Simulation summary

Crystal; Case; Functional; Remark; Result
CoCl2 on Al/Co-terminated CoAl(110) with 6.6 preadsorbed H atoms/nm²; 0.91 nm² cell; RPBE//rev-vdW-DF2; the same calculation in rev-vdW-DF2 missed its lab check on clean surfaces; adsorbate binding energy (negative = attractive) -1.64 eV
SiMe3Cl adsorbed on AlN(10-10), with one NH2 on each top Al and one H on each top N; coverage 1.08 per nm², intact; rev-vdW-DF2//r²SCAN+rVV10; not checked against measurements; electronic adsorption energy ΔE_ads, exothermic negative -0.37 eV
Ir(EtCp)(CO)2 adsorbed on Ir(111) precovered with 1.9 (EtCp) per nm²; 1.61 nm² cell; RPBE//rev-vdW-DF2; "the same calculation in rev-vdW-DF2 missed its lab check on clean surfaces; an adsorbate's ring lies on the surface, and has nearly left its metal"; "adsorbate binding energy (negative = attractive) 0.22 eV; E_ads − E_ads(clean surface), positive if weaker 1.31 eV"
CHCNH2 adsorbed on Al/Cu-terminated η2-CuAl(001) (axes b < c < a); -; RPBE//rev-vdW-DF2; the same calculation in rev-vdW-DF2 missed its lab check; "adsorbate binding energy (negative = attractive) -1.97 eV; formation energy w.r.t. CH4(g) + NH3(g) + H2(g) 3.29 eV"
CH3CH2OH adsorbed on Mo(110) with an I precoverage of 5.3 nm⁻²; 1.12 nm² cell; optB88-vdW//rev-vdW-DF2; "the same calculation in rev-vdW-DF2 missed its lab check on clean surfaces; the layer rearranges into a higher form than its reference, and a lower one may exist"; "adsorbate binding energy (negative = attractive) -0.85 eV; E_ads − E_ads(clean surface), positive if weaker 0.11 eV"
CH3* on Al/Sc-terminated Al3Sc(111) bearing 2.5 pre-adsorbed N,N′-dimethylacetamidinate (Me-amd) ligands per nm²; 2.03 nm² cell, Me-amd: N,N'-dimethylacetamidinate; r²SCAN+rVV10//rev-vdW-DF2; the same calculation in rev-vdW-DF2 missed its lab check on clean surfaces; adsorbate binding energy (negative = attractive) -1.84 eV
acetylacetone (enol) adsorbed on hydroxylated MgO(111), with 13.1 bridging OH per nm²; coverage 1.09 per nm², intact; rev-vdW-DF2//r²SCAN+rVV10; "not checked against measurements; at best metastable, as a reacted form is lower in r2SCAN+rVV10"; electronic adsorption energy ΔE_ads, exothermic negative -0.49 eV
clean beta-phase Si3N4(10-10) substrate after CO adsorption; coverage 0.76 per nm², intact; r²SCAN+rVV10; "not checked against measurements; a bond of the surface opens"; electronic adsorption energy ΔE_ads, exothermic negative -1.55 eV
HCOOH adsorbate on the (010) face of fluorinated β-Ga2O3, 2.9 terminal F/nm² and 8.7 bridging F/nm²; coverage 0.73 per nm², intact; ωB97M-V//r²SCAN+rVV10; "not checked against measurements; the surface is metastable, as it has a lower form"; electronic adsorption energy ΔE_ads, exothermic negative -1.64 eV
SiMe3(NHSiMe3) adsorbed on hydroxylated monoclinic HfO2(001), with 7.6 bridging OH per nm²; coverage 0.95 per nm², intact; ωB97M-V//r²SCAN+rVV10; not checked against measurements; electronic adsorption energy ΔE_ads, exothermic negative -1.08 eV
Si3H8* on Si-terminated tetragonal MoSi2(112) with Cl* preadsorbed at 8.1 nm⁻²; 1.24 nm² cell; r²SCAN+rVV10//rev-vdW-DF2; "the same calculation in rev-vdW-DF2 missed its lab check on clean surfaces; the surface itself rearranges; the layer has a lower arrangement that the search missed; may include a further rebuilding of the surface"; "adsorbate binding energy (negative = attractive) -0.49 eV; E_ads − E_ads(clean surface), positive if weaker 0.03 eV"
acetylacetone (enol) adsorbed on diamond(111), with one H on each top C atom; coverage 1.14 per nm², intact; HSE06-D3//r²SCAN+rVV10; not checked against measurements; electronic adsorption energy ΔE_ads, exothermic negative -0.52 eV
dicobalt hexacarbonyl tert-butylacetylene adsorbed on fluorinated bixbyite Y2O3(111), with 3.1 bridging F per nm²; coverage 0.52 per nm², intact; r²SCAN+rVV10; "not checked against measurements; a bond of the surface opens"; electronic adsorption energy ΔE_ads, exothermic negative -1.63 eV
EtSH adsorbed on hydroxylated α-Al2O3(1-102), with 4.1 terminal OH and 4.1 bridging OH per nm²; coverage 0.82 per nm², intact; r²SCAN+rVV10; "not checked against measurements; at best metastable, as a reacted form is lower in r2SCAN+rVV10"; electronic adsorption energy ΔE_ads, exothermic negative -1.19 eV
Ru(acac)2(CO)2 adsorbed on Ru(10-15) precovered with 5.9 O per nm²; 1.69 nm² cell, acac: acetylacetonate; RPBE//rev-vdW-DF2; "the same calculation in rev-vdW-DF2 missed its lab check on clean surfaces; the layer rearranges into a higher form than its reference, and a lower one may exist; the search may have missed a lower arrangement of the layer"; adsorbate binding energy (negative = attractive) 1.66 eV
WCl5/Si(111):Cl, with each top-layer Si bonded to a single Cl; coverage 0.87 per nm², intact; RPBE-D3//r²SCAN+rVV10; not checked against measurements; electronic adsorption energy ΔE_ads, exothermic negative -0.35 eV
I2 adsorbed on the Si-terminated (011) surface of MnP-type RhSi (axes b < a < c) with 17.7 F per nm² adsorbed beforehand; 1.58 nm² cell; r²SCAN+rVV10//rev-vdW-DF2; "the same calculation in rev-vdW-DF2 missed its lab check on clean surfaces; the surface itself rearranges; an adsorbed state may be short-lived; only a state on top of the layer, and a chemisorbed one may have been missed; the layer has a lower arrangement that the search missed; may include a further rebuilding of the surface"; adsorbate binding energy (negative = attractive) -0.37 eV
Ni(tmeda)Cl2 adsorbed on Al/Ni-terminated NiAl(110) precovered with 7.3 CH3 per nm²; 1.64 nm² cell, tmeda: tetramethylethylenediamine; r²SCAN+rVV10//rev-vdW-DF2; "the same calculation in rev-vdW-DF2 missed its lab check on clean surfaces; may be bound too weakly, as this method favours another spin"; "adsorbate binding energy (negative = attractive) -0.97 eV; E_ads − E_ads(clean surface), positive if weaker 0.47 eV"
CO* on Si-terminated HfSi(210) (cell axes b < c < a); -; r²SCAN+rVV10//rev-vdW-DF2; the same calculation in rev-vdW-DF2 missed its lab check; "adsorbate binding energy (negative = attractive) -1.51 eV; formation energy w.r.t. CH4(g) + H2O(g) + H2(g) 1.56 eV"
In(acac)3 adsorbed on hydroxylated bixbyite In2O3(111), with 3.4 bridging OH per nm²; coverage 0.56 per nm², intact; r²SCAN+rVV10; "not checked against measurements; partly dissociated, with a bond stretched by over 18%; a bond of the surface opens"; electronic adsorption energy ΔE_ads, exothermic negative -2.46 eV
AlH(CH3)2* on Al/Ir-terminated IrAl(110) with Ir* preadsorbed at 15.6 nm⁻²; 1.02 nm² cell; RPBE//rev-vdW-DF2; "the same calculation in rev-vdW-DF2 missed its lab check on clean surfaces; a bond is so stretched that an adsorbate may be little more than its pieces; a pose with a barely broken bond is lower; an adsorbed state may be short-lived; it may split as it lands"; adsorbate binding energy (negative = attractive) -2.41 eV
iPrOH adsorbed on GaN(0001), with OH on three in four of the top Ga atoms and H2O on the rest; coverage 0.95 per nm², intact; HSE06-D3//r²SCAN+rVV10; "not checked against measurements; the slab has an unscreened polarization field; the surface is metastable, as it has a lower form"; electronic adsorption energy ΔE_ads, exothermic negative -0.89 eV
CoCp2 adsorbed on bare Pd(111); coverage 0.95 per nm², intact; r²SCAN+rVV10; "this method missed its lab check; partly dissociated, with a bond stretched by over 18%"; electronic adsorption energy ΔE_ads, exothermic negative -2.27 eV
SiH4 adsorbed on a PtSi(011) slab (axes b < a < c), Si-terminated and precovered with 17.7 Pt per nm²; 1.58 nm² cell; RPBE//rev-vdW-DF2; "the same calculation in rev-vdW-DF2 missed its lab check on clean surfaces; an adsorbed state may be short-lived; it may split as it lands"; "adsorbate binding energy (negative = attractive) 0.20 eV; E_ads − E_ads(clean surface), positive if weaker 0.07 eV"